{"formula": "scandium sulfide Sc₅S₂", "sg": "C2/c", "xc": "DFT (r2SCAN)", "relative spread of the superconducting gap over the Fermi surface (r2SCAN, with any SOC correction) [%]": 41, "defect-free London length λ_L calculated with r2SCAN, including the spin-orbit correction if any [nm]": 143, "coherence length ξ of the defect-free superconductor from r2SCAN, with any correction for spin-orbit interaction [nm]": 91, "λ⟨ω²⟩ (r2SCAN, with any SOC correction) [meV²]": 221, "Allen–Dynes logarithmic average frequency [meV]": 15.9}
{"formula": "hafnium vanadium oxide HfVO₄", "sg": "Cmmm", "xc": "DFT (r2SCAN)", "bulk modulus [GPa]": 242}
{"formula": "Sc₃Sb₂Te", "sg": "I4/mmm", "xc": "DFT (r2SCAN)", "shear elastic modulus [GPa]": 43, "Young modulus [GPa]": 106}
{"formula": "zirconium tin oxide Zr₆Sn₂O", "sg": "P4/mnc", "xc": "r²SCAN, from the optical spectrum", "intraband plasma energy ħω_p [eV]": 2.27}
{"formula": "rhenium aluminum germanide ReAlGe", "sg": "P4/nmm", "case": "carriers: holes", "xc": "PBEsol, with HSE06's band energies", "acoustic-phonon share of the inverse hole mobility 1/μ_h (nearest 5%) [%]": 0.00, "hole density-of-states effective mass (HSE06 bands) [m0]": 0.56}
{"formula": "LiSbO₃", "sg": "R3c", "case": "(10-14) slab", "xc": "DFT (r2SCAN)", "remark": "may be polar", "specific surface energy [J m-2]": 1.8}
{"formula": "Tm₄B₃C₄", "sg": "P-1", "case": "(-111) slab", "xc": "DFT (r2SCAN)", "work function φ [eV]": 3.0}
{"formula": "Pm₂Ag intermetallic", "sg": "P4/mmm", "xc": "r²SCAN, quasi-harmonic to first order", "mean linear thermal expansion coefficient at 300 K from r2SCAN [10⁻⁶/K]": 11.27, "linear thermal expansivity α averaged from 300 K to 1000 K using the r2SCAN meta-GGA [10⁻⁶/K]": 11.5, "Grüneisen γ (300 K, r²SCAN)": 1.06, "(∂P/∂T)_V at 300 K (r2SCAN) [MPa/K]": 1.55}
{"formula": "magnesium zinc tin oxide MgZnSnO₄", "sg": "P4₁22", "xc": "hybrid DFT (HSE06)", "computed E_gap [eV]": 4.0}
{"formula": "hafnium palladium carbide Hf₄PdC₃", "sg": "R-3m", "case": "(01-18) slab", "xc": "DFT (r2SCAN)", "specific surface energy [J m-2]": 1.7}
{"formula": "niobium nickel germanide NbNiGe₂", "sg": "P4/nmm", "xc": "DFT (r2SCAN)", "remark": "the magnetic order is undecided", "net magnetization [μB/atom]": 0.0}
{"formula": "bismuth indium selenide Bi₃InSe₆", "sg": "R3m", "xc": "r²SCAN+rVV10", "net magnetization [μB/atom]": 0.0}
{"formula": "La₃As₂Te", "sg": "C2/m", "case": "spin-orbit: if heavy", "xc": "the bands' velocities (r²SCAN, with PBEsol's spin-orbit correction)", "Drude plasma frequency from r2SCAN, SOC-corrected where applicable [eV]": 3.41}
{"formula": "Li6Cd3Tl", "sg": "P21/m", "xc": "DFT (r2SCAN)", "net magnetization [μB/atom]": 0.0}
{"formula": "lanthanum copper oxide La₄Cu₂O", "sg": "I4/mmm", "xc": "DFT (r2SCAN)", "calculated density [g/cc]": 6.49, "energy relative to competing phases [meV atom⁻¹]": 45, "E_coh per atom [eV per atom]": 4.69, "electronic density of states at the Fermi level N(E_F) [per eV per atom]": 0.88}
{"formula": "strontium zinc oxide SrZn₂O₃", "sg": "Cmc2₁", "xc": "r²SCANh", "computed E_g^dir [eV]": 3.00, "calculated density [g/cc]": 5.23, "energy relative to competing phases [meV atom⁻¹]": 23}